Computed values

- Y3Ag3Si2Ge in P31m, As substituting for Si, 1 in 6: HSE06 (remark: doubtful: it includes the strain energy of another functional's geometry) substitutional energy -0.95 eV
- Pb5Sn3S4Se4 in Pmm2, In substituting for Sn (site 3 of 3), 1 in 6: LDA (remark: doubtful: it includes the strain energy of another functional's geometry) substitutional energy -0.05 eV
- rhombohedral ZnIn2SnO6 in R3, Ge_Sn center, substitution level 1/7: HSE06 (remark: doubtful: it includes the strain energy of another functional's geometry) substitutional energy -0.02 eV
- hexagonal BaAu3Ga2 in P6/mmm, In_Au center, substitution level 1/18: r²SCAN+SOC (remark: doubtful: it includes the strain energy of another functional's geometry) substitutional energy 0.35 eV
- rock-salt ZrC in Fm-3m, Mo substituting for Zr, 1 in 16: r²SCAN+SOC substitutional energy 2.18 eV
- Nb2PtSi2 in C2/m, Au substituting for Pt, 1 in 6: HSE06 substitutional energy 2.03 eV
- orthorhombic Sc3Ni4Ge4 in Immm, As_Ge center (9-fold site), substitution level 1/12: r²SCAN+rVV10 substitutional energy -0.79 eV
- orthorhombic Nb2Tl5S4Cl9 in Immm, Pb_Tl center (6-fold site), substitution level 1/10: PBEsol substitutional energy 0.88 eV
- hexagonal Sb2Te, Sn_Sb center (site 1 of 3), substitution level 1/24: PET-MAD-S 1.6 (machine-learned potential) (remark: doubtful: it includes the strain energy of another functional's geometry) substitutional energy 0.08 eV
- monoclinic ordered Cd0.625Hg0.375Se0.5Te0.5 in Pm, Cl_Te center (site 1 of 4), substitution level 1/8: vdW-DF-C09 (remark: doubtful: it includes the strain energy of another functional's geometry) substitutional energy -0.43 eV
- tetragonal ordered Hf0.5Zr0.5TaGe in I4mm, W_Ta center, substitution level 1/10: rev-vdW-DF2 (remark: doubtful: it includes the strain energy of another functional's geometry) substitutional energy 0.34 eV
- tetragonal Sc4Ge2N in I4/mmm, C_N center, substitution level 1/5: optB88-vdW (remark: doubtful: it includes the strain energy of another functional's geometry) substitutional energy 2.46 eV